MgZn$_2$O$_3$ [Cm, #8] by DFT-LDA → volume 11.4 Å³ per atom